Simulation summary

Within LAK with a full core hole on r2SCAN geometries, an O atom (neighbours Ga at 1.93 Å (which has 5 O), In at 2.05 Å (5 O), In at 2.10 Å (6 O), Zn at 2.34 Å (5 O)) in glassy InGaZnO₄ (defect-free, quenched sample 1, 1 eV broadening, energy scale calibrated to ZnO's measured peak) (remark: such values missed their lab check; a learned potential made the glass) is found to have an onset of the O K-edge absorption (where the cross-section reaches 0.25 Mb) of 531.95 eV, a centroid of the O K-edge absorption (over 528 to 548 eV) of 538.83 eV, a peak energy of the O K-edge absorption (1st of 2 peaks) of 533.7 eV and a peak energy of the O K-edge absorption (2nd of 2 peaks) of 540.2 eV.